crystal	symmetry	case	functional	result
Ca5Sm2Rh	Cmcm	(151) surface	GGA-PBEsol	surface energy σ 0.63 J/m^2
Sr<sub>6</sub>YGa(BO<sub>3</sub>)<sub>6</sub>	R-3	-	Meep, on r2SCAN with the gap of HSE06	193 nm extinction ratio as a wire-grid polarizer -0.1 dB; transmittance of the wire-grid polariser at a wavelength of 193 nm 96 %
(01-13) CaSn(OH)<sub>2</sub>S<sub>2</sub> surface	P-3m1	-	r2SCAN+rVV10	surface energy σ 0.45 J/m^2
Mg<sub>3</sub>Zn<sub>3</sub>Mn<sub>2</sub>Mo<sub>7</sub>ON<sub>14</sub>	P3m1	-	r2SCAN meta-GGA	V/N 9.8 Å^3/atom